Simulation summary

| Formula | Space group | Case | Theory | Remark | Result | experimental value |
|---|---|---|---|---|---|---|
| YAgTe₂ (yttrium silver telluride) | P3̄m1 | - | HSE06 | - | lattice constant a 4.347 Å; lattice constant c 7.048 Å; density 6.506 g/cm³; mean distance to the nearest neighbour 3.059 Å; mean distance from Te to its 6 nearest neighbours 3.067 Å | YAgTe2 (trigonal, CuScS2 type, P3m1): density 6.6 g/cm³ (X-ray) |
| SrPdZnSn2 | P4/nmm | (100) surface, 4.5 Å film | PBEsol | - | density of states within about 0.2 eV of the Fermi level 0.582 states/eV per atom | - |
| Sc3Cu3SeS5 | P31m | - | LDA | - | mean electron mass 0.77 m_e | - |
| hexagonal Gd2O3 | P-3m1 | (11-20) surface, 7.4 Å film | PBEsol | - | electron affinity 1.72 eV | Gd2O3 (Ia-3): electron affinity 2.5 eV |
| VCoGe | Pnma | (100) surface, 8.9 Å film | HSE06 | - | work function 3.85 eV | - |
| La₂NiAl₄Ge₂ (lanthanum nickel aluminum germanide) | I4/mmm | - | LDA | - | density of states within about 0.2 eV of the Fermi level 0.555 states/eV per atom | - |
| Sr3Pd2Sn3 | C2/m | (010) surface, 9.3 Å film | HSE06 | - | density of states within about 0.2 eV of the Fermi level 0.537 states/eV per atom | - |
| gamma-Si3N4 | Fd-3m | Rh substituting for Si (4-fold site), 16.7% Rh | PBEsol | - | calculated widest gap near the Fermi level 1.844 eV; calculated gap between filled and empty levels 0.000 eV | undoped Si3N4 (γ, spinel, Fd-3m): band gap 5.05 eV |
| Sc-Au-Cu-Ga compound ScAuCuGa | F4̄3m | silver replacing copper, on 1 of 8 sublattice sites | PBEsol | - | substitution energy 0.05 eV | - |
| PbRa₂TeO₆(110) surface | Fm3̄m | film 6.2 angstroms in thickness | r2SCAN+rVV10 | - | surface energy 0.72 J/m2 | - |
| Zr-Al compound Zr₅Al₄ | P6₃/mcm | tin replacing aluminum (13-fold site), on 1 of 16 sublattice sites | MS-B86bl | - | density of states within about 0.4 eV of the Fermi level 0.849 states/eV per atom | - |
| Co-Au-Sn compound CoAuSn₄ | P4/mmm | (101)-oriented surface, film 7.4 angstroms in thickness | HSE06 | doubtful: it includes the strain energy of another functional's geometry | surface energy 0.52 J/m2 | - |
| Hf₂Ag₃LiBa₄S₁₀ | P1 | - | r²SCAN | - | hole mass (harmonic mean over directions) 0.783 m_e | - |
| ordered ScAl₀.₅In₁.₅Te₄ | C2/m | - | BEEF-vdW | doubtful: it includes the strain energy of another functional's geometry | energy of mixing from ScIn2Te4 and ScAl2Te4 in the Imma structure -5.592 meV/atom | - |
| CsNaCuP (cesium sodium copper phosphide) | P2₁/m | silicon replacing phosphorus, on 1 of 8 sublattice sites | r²SCAN | - | substitution energy 2.19 eV | - |
| ScHf2Zn9 | C2/m | (100) surface, 4.2 Å film | r²SCAN | - | mean distance to the nearest neighbour 2.548 Å; distance between the film's outermost nuclei 2.797 Å; shortest distance between two atoms 2.404 Å | - |